β-Ge3N4 (P63/m) (+3.6% shear strain between [1-100] and [11-20]) was studied in r2SCAN, where its mean distance to the nearest neighbour equals 1.834 Å, its shortest distance from Ge to its first shell of neighbours equals 1.829 Å and its longest distance from Ge to its first shell of neighbours equals 1.851 Å. Within PET-OMat-S (machine-learned potential), GaCoLaCa (F-43m, cubic) (remark: not the ground state) is found to have a bulk modulus of 44 GPa.